Simulation summary

According to r²SCAN+rVV10, a surface Al atom (bonded to 9 Al, and to Co of the adsorbate; 0.2 Å above the adsorbate-free surface's top heavy atom; one of 3 alike) beside the adsorbed product of the step CoCp(CO)2 → Co(C5H5)(CO)* + CO* on clean Al(111) (coverage 0.91 per nm²) (remark: the product may have lower forms) has a smallest bond length d(Al–Al) of 2.79 angstrom, an upper end of the Al–Al bond-length range of 2.99 angstrom and a substrate–adsorbate bond distance d(Al–Co) of 2.53 angstrom.